Computed values

ordered Si0.5Ge0.5 [No. 166], neutral Ge monovacancy (V_Ge), simulation box of 64 atoms by PBE0 → maximum local spin moment 0.194 μB
O3-type FeNaO2, P atom occupying an O lattice site (P_O), 1 out of 14 by PBE (remark: not the ground state) → maximum local spin moment 3.731 μB
insoluble anhydrite (CaO4S), Y atom occupying a Ca lattice site (Y_Ca), 25% Y doping by PBEsol (remark: doubtful) → maximum local spin moment 0.562 μB
TiVO4 [Cmmm], (100) surface, 6.5 Å film by PBE → maximum local spin moment 0.960 μB